DFT results

| Crystal | Space group | Functional | Mean absorption cross section per unit volume of a small sphere in water at wavelengths from 400 to 700 nm [μm² per μm³] |
|---|---|---|---|
| KSr3Ta4O12 | P-6m2 | r2SCAN | 6.1 |